Compound	Space group	Theory	Result
PdMg	P4/mmm	DFT-r2SCAN	interband ε2 (0.5 eV) 23; interband ε2 (0.75 eV) 14; interband ε2 (1 eV) 10; interband ε2 (1.25 eV) 7.7; interband ε2 (1.5 eV) 6.7; interband ε2 (2 eV) 8.0
NbHf₃C₄	R3̄m	DFT-r2SCAN	absorption of a small sphere in water (400 to 700 nm) 13 μm²/μm³; absorption of a small sphere in water (700 to 1350 nm) 9.4 μm²/μm³
Mn₄O₇F	Pc	r2SCAN+U	field gradient Vzz (F) -10.3 ×10²¹ V/m²; field gradient's asymmetry (F) 0.98
In₂Zn₂Sr₃	C2/m	DFT-r2SCAN	permittivity at 633 nm (ε1) -8.9; permittivity at 633 nm (ε2) 11
K₂Cs₂OBr₂	I4/mmm	r2SCAN+rVV10	field gradient Vzz (Br) -1.29 ×10²¹ V/m²; field gradient's asymmetry (Br) 0.00; quadrupole coupling size (Br) 9.60 MHz; highest NQR line (Br) 4.80 MHz
PdFeTa₂	P4/mmm	DFT-r2SCAN	colour CIELAB (L*) 79; colour CIELAB (a*) 3; colour CIELAB (b*) 2; colour CIELAB (C*) 4
Al₃Ho	Pm3̄m	DFT-r2SCAN	colour CIELAB (L*) 82; colour CIELAB (a*) -1; colour CIELAB (b*) -3; colour CIELAB (C*) 3
Tl2PbVCl6	P-1	r2SCAN+U+rVV10	energy above hull 46 meV/atom; density 5.24 g/cm³; formation energy with spin-orbit coupling -1.269 eV/atom
MnVHf	Amm2	DFT-r2SCAN	volume 15.8 Å³/atom
AcCo₃Rb₂F₁₂	R3̄	r2SCAN+U	states at the Fermi level per eV per atom of its element (Co 3d) 1.49; states at the Fermi level per eV per atom of its element (Ac 6d) 0.003; states at the Fermi level per eV per atom of its element (Ac 5f) 0.002; states at the Fermi level per eV per atom of its element (F 2p) 0.064
RhMnTiHf	P4mm	DFT-r2SCAN	colour CIELAB (L*) 78; colour CIELAB (a*) 1; colour CIELAB (b*) -3; colour CIELAB (C*) 3
InAgSc	P6̄2m	DFT-r2SCAN	formation energy -0.40 eV/atom